DFT results

* KGaGeSeS3 (P1): r2SCAN+D3(BJ)-ATM ε∞ (isotropic average) 4.562, direction-averaged n(0) 2.136
* Y2B (R-3m, no. 166), lattice fixed to that of Y2C: r²SCAN average DOS within approximately ±0.2 eV of the Fermi level 1.602 states/eV per atom, average electron speed at the Fermi level 1.940 10⁵ m/s